First-principles data

[r2SCAN on PBEsol geometries] cubic Ta in Im-3m, No. 229, Ta-site Mn at an edge dislocation with b ∥ ⟨100⟩, ⟨100⟩(011) slip system, dislocation line along ⟨011⟩, one defect every 9.3 Å along the dislocation (remark: this method missed its lab check): binding energy to the dislocation (positive if they attract) = 1.47 eV
[rev-vdW-DF2] bare Mo(110), ordered monolayer of the thiol C7H8S (R-SH → RS* + ½ H2, R = benzyl), 4.09 molecules per nm², 2 per cell (remark: this kind of calculation missed its lab check; such tilts were far too large): mean tilt of the tails from the surface normal = 47 degrees
[r2SCAN ΔSCF] non-crystalline In2O3, O atom (neighbours In at 2.06 Å (which has 5 O), In at 2.08 Å (5 O), In at 2.08 Å (5 O); 2.52 Å from the defect) at an O vacancy (charge +2; the missing O was bonded to 4 In; nearest metals In at 2.4 Å, In at 2.4 Å, In at 2.4 Å, In at 2.5 Å and In at 3.1 Å) (remark: not checked against measurements; a learned potential made the glass; without the cell's charged background, about 0.2 eV higher per unit of positive charge): core-level O 1s binding-energy shift (relative to its element's mean in the defect-free film) = 0.22 eV
[rev-vdW-DF2] amorphous Al2O3 with 7.2 OH per nm², band of the Al-O stretch of OH bonded to Al (one mode per cell) at the reacting site after the step O-H* + HfCl4 → O-HfCl3* + HCl, 1.1 nm² cell (remark: one small patch, and a learned potential made the glass; other bonds also changed, which the equation doesn't show; the product may have lower forms): mean length of the stretching bonds = 1.706 Å
[HSE06] O dangling bond (backed by one Si) with added F near the interface of SiO2 on the polar faces of 4H-SiC, a-SiO2, 3.3 Å from interface 1 with the Si-terminated (0001) face of 4H-SiC (remark: one site in one model; the site was built around H, so may be tight; a lower structure may be missing; the passivant doesn't stay bonded at the defect; the defect moves or rebonds away from this site; a nearby site is lower; a lower state of another sort isn't counted; its depth differs with its charge; not checked against measurements): binding energy (positive if bound) relative to a free F atom (charge 0 before and after) = 4.58 eV
[HSE06] diamond cubic Si in Fd-3m, Au on Si's site next to Ga on Si's site, charge 0, spin 1, about C3v symmetry, nucleus: Si with 3 Si at 2.34 to 2.36 Å and 1 Au at 2.42 Å, 2.42 Å from the atom with the most spin, mean of 3 alike (remark: the ground state is unsure; the isotropic part lacks core polarization): principal ²⁹Si hyperfine value (smallest in size) = -26.2 MHz, principal ²⁹Si hyperfine value (middle in size) = -26.6 MHz, principal ²⁹Si hyperfine value (largest in size) = -72.8 MHz
[LAK ΔSCF on r2SCAN geometries] amorphous mixed oxide of indium, gallium and zinc in the atomic proportions 10:1:1, In atom (with a share of the trapped electrons; neighbours O at 2.09, 2.12, 2.12 and 2.20 Å; nearest metal Ga at 2.81 Å; 2.05 Å from the defect) at an O vacancy with one H 2.5 Å away (charge -1; as H on metal; the missing O was bonded to 3 In and 1 Ga; the metals nearest to the vacant site are Ga at 1.6 Å, In at 2.1 Å, In at 2.2 Å, In at 2.4 Å and In at 3.6 Å) (remark: not checked against measurements; a learned potential made the glass; the structure isn't a minimum in HSE06; metals trap two of the electrons, and in HSE06 such forms are almost never as stable as charge +1; without the cell's charged background, about 0.2 eV higher per unit of positive charge): core-level In 3d binding-energy shift (relative to its element's mean in the defect-free film) = -0.21 eV
[r2SCAN] amorphous In-Zn oxide (In:Zn = 5:1), In atom (bonded to 5 O; 3.51 Å from the defect) at an O vacancy holding two H (charge 0; as two H on metals; the missing O was bonded to 2 In and 1 Zn; nearest metals Zn at 2.0 Å, In at 2.2 Å, In at 2.5 Å, Zn at 2.7 Å and In at 3.5 Å) (remark: not checked against measurements; a learned potential made the glass; includes a lasting rearrangement of the glass; with the core hole its sign may differ): initial-state In 1s binding-energy shift (relative to its element's mean in the defect-free film) = 0.15 eV, initial-state In 1s binding-energy shift (relative to the same atom without the defect) = 0.14 eV
[r2SCAN molecular dynamics] initially clean Cu(111) with 9.1 O atoms added per nm², recoil ejection of O from the surface, 7.426 eV O recoil perpendicular to and away from the surface, site 1.45 Å below the outermost atom, 4 O–Cu surface bonds, cell area 0.66 nm², 0 K, one run: kinetic energy of the O along the normal (at 57.93 fs) = 1.21 eV, kinetic energy of the O along the normal (at 70.76 fs) = 0.98 eV, kinetic energy of the O along the normal (at 86.72 fs) = 0.87 eV
[r2SCAN] hexagonal Ru in P63/mmc, No. 194, cleavage along a (0001) plane doped with Pb at Ru sites, Γ_Pb = 3.95 nm⁻² (1 per 4 primitive 2D cells), cell charge q = 0, cut between atomic planes spaced by 2.13 Å, post-cleavage state with Pb on the geometry-optimized surface (remark: r2SCAN probably overstates the clean faces' magnetism): work function (of the face with Pb) = 4.21 eV
[ωB97M-V//ωB97X-D3(BJ)] the gas-phase dissociation Sc(NEtMe)2(OH)⁻ → Sc(NEtMe)2⁻ + OH (remark: not checked against measurements): dissociation energy at 0 K = 5.14 eV
[r2SCAN+rVV10] β-Si3N4(0001) surface with 6.0 NH2 and 6.0 NH groups per nm², Ta atom (in a molecule with no bond to the surface; bonded to 5 N) of intact adsorbed Ta(NMe2)5, surface coverage 0.67 nm⁻²: shortest bond length Ta-N = 1.98 Å, longest bond length Ta-N = 2.04 Å, height above the adsorbate-free surface's top heavy atom = 4.4 Å
[RPBE on rescaled r2SCAN geometries] cubic Al1 Ir1 in Pm-3m, No. 221, unsupported 5.08-nm-thick nanosheet with (110) faces, made, number of atomic layers N = 24: density of states at the Fermi level = 0.222 states/(eV atom)
[HSE06 on r2SCAN geometries] amorphous mixed oxide of indium, gallium and zinc in the atomic proportions 2:3:1, O atom (bonded to 1 In and 2 Ga; 3.51 Å from the defect) at an O vacancy (charge 0; the missing O was bonded to 1 In and 2 Ga; nearest metals Ga at 1.7 Å, Ga at 1.8 Å, In at 2.6 Å, In at 3.2 Å and Zn at 3.5 Å) (remark: such values missed their lab check; a learned potential made the glass): quadrupole coupling C_Q of ¹⁷O = 4.92 MHz
[LAK on r2SCAN geometries] Ga-Zn-O in the amorphous phase (Ga:Zn at. ratio 1:2), Zn atom (bonded to 4 O at 1.90 to 2.23 Å), quenched sample no. 6, free of defects (remark: such values missed their lab check; a learned potential made the glass): quadrupole coupling C_Q of ⁶⁷Zn = 38.3 MHz
[ωB97X-D3(BJ)] protonolysis reaction Ti(CH3)Cl3 + CH3CH(CH3)OH → Ti(CH3CH(CH3)O)(CH3)Cl2 + HCl in the gas phase: reaction entropy at 298 K and 1 bar = -15.7 J/(mol K), zero-point contribution to the reaction enthalpy = -11.0 kJ/mol